formula & symmetry & functional & colour parameter L* & a* coordinate in CIELAB color space & CIELAB b* & chroma in the CIE L*a*b* colour space \\
\hline
MgTi3Ir4 & R-3m & DFT (r2SCAN) & 76 & 0.00 & -3 & 3 \\
La2MgNi2 & Cmmm & DFT (r2SCAN) & 80 & 0.00 & 2 & 2 \\
La2YP3 & I4/mmm & r²SCAN+rVV10 & 63 & 3 & -1 & 3 \\
Hf3NiPd2GaAl2 & Amm2 & DFT (r2SCAN) & 79 & 0.00 & 3 & 3 \\